First-principles data

With HSE06-D3(BJ)//r2SCAN+rVV10, we obtain for the etch step (*N)2SiF2 + HF(g) + H2O(g) → (*N)SiF3 + *NH + H2O(g) (HF breaking the Si-N back bond, with H2O as the proton's relay; once the site has reacted with 1 HF) on a-Si3N4 surface model with 4.3 NH2 sites and 4.3 NH sites per nm² (attack on the 1.71 Å bond of the Si with pre-reaction bonds to F (1.59, 1.60 Å) and N (1.71, 1.73 Å), in a cell of 1.16 nm²) (remark: its edge-sharing tetrahedra may be unusually reactive; one patch of a glass that a learned potential made; one site of one small amorphous model; the surface is metastable, as it has a lower form) a computed thin-slab band gap including surface states after the reaction step and removal of any gaseous product of 4.59 eV, a slab HOMO energy vs. vacuum after reaction, with any gas-phase product removed of -5.58 eV and a lowest unoccupied energy level of the slab relative to vacuum after the reaction step and removal of any gaseous product of -0.99 eV. With HSE06-D3(BJ)//r2SCAN+rVV10, we obtain for the etch step (*Si)SiH3 → *SiH + SiH2(g) (SiH2 leaving; once the site has reacted with 2 H2) on H-terminated Si(110) (one H per surface Si atom) (in-plane cell area of 1.25 nm²) (remark: its k-points omit Γ, so the gap may be too wide) a computed energy gap Eg of the thin slab with its surface states prior to the reaction of 2.54 eV, an E_HOMO (slab, before reaction, vs. vacuum) of -5.57 eV and an energy of the lowest unoccupied state of the initial slab, referenced to vacuum of -3.03 eV. With HSE06-D3(BJ)//r2SCAN+rVV10, we obtain for the etch step (*O)3Si(NH2) + HF(g) + H2O(g) → (*O)2SiF(NH2) + *OH + H2O(g) (HF breaking the Si-O back bond, with H2O as the proton's relay) on α-cristobalite SiO2(101) with 4.9 NH2 per nm² (1.63 nm² cell) (remark: the surface is metastable, as it has a lower form) a computed energy gap Eg of the thin slab with its surface states prior to the reaction of 6.05 eV, an E_HOMO (slab, before reaction, vs. vacuum) of -6.70 eV, an energy of the lowest unoccupied state of the initial slab, referenced to vacuum of -0.64 eV, a computed thin-slab band gap including surface states after the reaction step and removal of any gaseous product of 6.07 eV, a slab HOMO energy vs. vacuum after reaction, with any gas-phase product removed of -6.88 eV and a lowest unoccupied energy level of the slab relative to vacuum after the reaction step and removal of any gaseous product of -0.80 eV.